Simulation summary

HSE06 hybrid DFT predicts that Ga on As's site next to N on As's site in zinc-blende GaAs in F-43m (charge +1, spin 1/2, about C1 symmetry, nucleus: As with 4 Ga at 2.45 to 2.47 Å, 3.83 Å from the atom with the most spin) has a ⁷⁵As NQCC of 33.9 MHz, an asymmetry parameter η of 0.35, a ∫(ρ↑ − ρ↓) dV over the atom's Voronoi cell of 0.045 electrons, a net s-electron spin within the atom's projector augmented-wave sphere of 0.002 electrons, an atomic p spin population ρp (PAW sphere) of 0.024 electrons and an atomic d spin population ρd (PAW sphere) of 0.001 electrons.